DFT results

CH2C(O)CHC(C)O/Rh(211) adsorption system | rev-vdW-DF2 | shortest bond from adsorbate C to surface Rh 1.98 Å | shortest bond from adsorbate O to surface Rh 2.05 Å | longest C-C bond length within the adsorbate 1.48 Å | longest C-O bond length within the adsorbate 1.32 Å